Simulation summary

[r2SCAN] BiYCa2O6 (space group R-3): atomic volume = 14.3 Å³ per atom
[r2SCAN] PbTl2Mg (space group P4/nmm): formation energy per atom = -0.04 eV per atom
[r2SCAN] TaRu2Ba3O9 (space group P6_3/mmc): resistivity × MFP, worst axis = 138 ×10⁻¹⁶ Ω m², current spin polarization = -96 %
[r2SCAN] CuSrNaS2 (space group P2/c): magnitude of e²qQ/h at the Sr site = 14.8 MHz, maximum strontium nuclear quadrupole resonance (NQR) frequency = 2.47 MHz, Cu-site V_zz = -11.2 ×10²¹ V/m², Cu-site field-gradient asymmetry parameter = 0.05, magnitude of e²qQ/h at the Cu site = 59.5 MHz, maximum copper nuclear quadrupole resonance (NQR) frequency = 29.8 MHz
[HSE06] Ba4SbTe2I (space group P2/m): theoretical smallest direct gap = 0.87 eV, theoretical energy gap including spin-orbit interaction = 0.72 eV, theoretical smallest same-k valence-to-conduction gap with SOC = 0.72 eV
[r2SCAN] TiHfSi2As2 (space group P4mm): electron occupation of the 5d subshell per hafnium atom = 3.2, Hf 5d-band center vs. E_F (occupied states) = -2.70 eV, electron occupation of the 3d subshell per titanium atom = 3.0, Ti 3d-band center vs. E_F (occupied states) = -1.84 eV, electron occupation of the 3p subshell per silicon atom = 2.9, electron occupation of the 4s subshell per arsenic atom = 1.6
[HSE06] CrKRb2H6 (space group Fm-3m): theoretical band-gap energy = 5.12 eV
[r2SCAN+rVV10] La2AgTe4 (space group P21/m): resistivity × MFP, worst axis = 443 ×10⁻¹⁶ Ω m²
[r2SCAN] Ba2AlIrO6 (space group Fm-3m): Curie temperature = 134 K, magnetic transition temperature (MFA) = 218 K, Curie–Weiss θ = 218 K, bandwidth of spin-wave excitations = 114 meV
[HSE06] BaSi7P10 (space group P1): theoretical smallest direct gap = 1.49 eV, theoretical energy gap including spin-orbit interaction = 1.38 eV
[r2SCAN] ReSrO4Cl (space group C2/m): formation energy per atom = -2.30 eV per atom
[r2SCAN] Sn4IrRh3La2 (space group P-4m2): nearest-neighbour bond length d(Rh–Sn) = 2.59 Å, nearest-neighbour bond length d(Ir–Sn) = 2.64 Å, nearest-neighbour bond length d(La–Sn) = 3.43 Å